DFT results

We ran r2SCAN + SOC on YSc3C2S2 [P3m1] and found that its spin-splitting energy ΔE (VB) is 0.00 meV, its spin-splitting energy ΔE (CB) is 0.00 meV and its conduction-band spin-splitting constant α is 0.05 eV Å.